Calculated properties

* wurtzite AlN (P6_3mc), nitrogen–aluminum divacancy (V_N–V_Al), charge +3, spin 3/2, about Cs symmetry, nucleus: Al with 4 N at 1.87 to 1.88 Å, 1.88 Å from the atom with the most spin, mean of 2 alike: r²SCAN on HSE06 geometries (remark: a state with opposed spins is lower; the ground state is unsure; the isotropic part lacks core polarization) a_iso(²⁷Al) -10.0 MHz, axial part b of the aluminum-27 hyperfine interaction (A∥ = A_iso + 2b) 0.38 MHz
* oxygen vacancy in the O-enriched (+5.6 O/nm²) TiN(111)/o-Hf0.5Zr0.5O2/TiN(111) heterostructure, 4.0 Å from the electrode's outer plane at interface 2, in the orthorhombic Hf0.5Zr0.5O2, at a site bonded to 2 Hf + 2 Zr, 6.3×10¹³ per cm²: LAK (remark: one site in one model; the oxide holds a little charge at the Fermi level; only its sign was checked against measurements) electron injection barrier shift (positive = EWF increase) 0.01 eV
* a-GaZnO (Ga:Zn = 1:1), H atom (neighbours Zn at 1.76 Å (which has 4 O), Zn at 1.89 Å (4 O); nearest O at 2.27 and 2.30 Å) with the most spin in its sphere at interstitial H (charge 0; as H on metal; nearest metals Zn at 1.8 Å, Zn at 1.9 Å, Ga at 2.5 Å, Ga at 3.2 Å and Zn at 3.5 Å): r2SCAN meta-GGA (remark: a learned potential made the glass; the structure isn't a minimum in HSE06; this form is never the stable one in HSE06) integrated s spin density within the atom's PAW sphere 0.210 electrons
* non-crystalline In–Ga–Zn oxide with [In]:[Ga]:[Zn] = 5:1:3, In atom (bonded to 5 O and 1 H; to 6 O without the defect; 2.05 Å from the defect) at an O vacancy holding one H (charge +1; as H on metal; the missing O was bonded to 3 In and 1 Zn; nearest metals In at 2.0 Å, In at 2.4 Å, In at 2.5 Å, Zn at 2.9 Å and In at 3.4 Å): r2SCAN meta-GGA (remark: such values missed their lab check, which had only other elements; a learned potential made the glass; the structure isn't a minimum in HSE06) ¹¹⁵In quadrupolar coupling constant C_Q 157 MHz, electric-field-gradient (EFG) asymmetry η 0.86